{"formula": "Pb3HgS4", "sg": "Amm2", "xc": "GGA-PBEsol", "volume [Å³/atom]": 25.6}
{"formula": "Ba₂OTe", "sg": "#15", "xc": "HSE", "computed band gap [eV]": 2.94, "experimental value": "Ba2OTe (P4/nmm): optical gap = 3.0 eV (approximate value)"}